| Compound | Space group | System | Method | Remark | Result |
|---|---|---|---|---|---|
| tetragonal Ni₂CuZn₅ | I4/mmm | point defect Li(Cu), 1 in 4 | AM05 | doubtful: it includes the strain energy of another functional's geometry | energy of substitution 0.1 eV |
| YRuSb2 | P4/nmm | - | PET-MAD-S 1.6 (machine-learned potential) | - | bulk modulus K 84 GPa |
| Mg2Mo3O8 | P63mc | Te substituting for Mo, 1 in 6 | hybrid DFT (HSE06) | doubtful: a label or description may not fit the structure that was computed | calculated largest spacing between adjacent energy levels near the Fermi level 0.209 eV; calculated energy gap between occupied and unoccupied states 0.000 eV |
| tiemannite (HgSe) | - | point defect Ti(Hg), 1 in 16 | mBEEF | doubtful: the moment doesn't fit the electron count, so bands are partly filled on this k-mesh | calculated energy gap between occupied and unoccupied states 0.000 eV |